compound  symmetry  case  functional  average displacement of first-nearest-neighbor atoms away from the defect site [angstrom]  maximum host-atom displacement [angstrom]
Ti4CN3  Cmmm  neutral Ti vacancy (next to 1 C and 5 N), 32-atom cell  r2SCAN  0.080  0.096